Calculated properties

DFT (LDA) gives TiMo2Si2Ge4 (C2) (remark: doubtful: it includes the strain energy of another functional's geometry) a ΔE_mix vs. C222 TiMo2Ge6 and C222 TiMo2Si6 of 23.20 meV per atom.